Calculated properties

[BEEF-vdW] Be3Al2Si6O18 (P6/mcc): c33 = 264 GPa, c44 = 60.9 GPa, c66 = 83.0 GPa; vs experiment: C33 = 265 GPa (beryl, single crystal, 298 K, sea-green natural crystal), C44 = 65.3 GPa (beryl, single crystal, 298 K), C66 = 86.6 GPa (beryl, single crystal, bending and twisting rods)
[PBEsol] tantalum pentachloride (C2/m, no. 12): cell parameter a = 19.279 Å, b-axis length = 18.212 Å, c = 6.078 Å, lattice parameter β = 90.60 degrees